We ran r2SCAN+rVV10 on one Ne atom in normal-density SiO2 continuous random network generated by bond switching (guest stationary in the most stable position of one cell, its centre 3.1 Å from the nearest atom of the empty glass, nearest guest–host pair Ne–O at 3.10 Å) (remark: the glass is a bond-switching model) and found that its harmonic wavenumber of the guest with the glass held still (highest mode) is 60 cm-1, its harmonic wavenumber of the guest with the glass held still (2nd highest mode) is 50 cm-1 and its harmonic wavenumber of the guest with the glass held still (3rd highest mode) is 30 cm-1.